First-principles data

Calculations on carbon-site antimony in silicon carbodiimide nitride [Aea2] with DFT-r2SCAN yield a Sb–N nearest-neighbour bond length for charge -2 of 1.97 Å, a Sb dopant offset from the lattice site at q = -2 of 1.25 Å, a Sb–N nearest-neighbour bond length for charge -3 of 1.94 Å and a Sb dopant offset from the lattice site at q = -3 of 0.99 Å.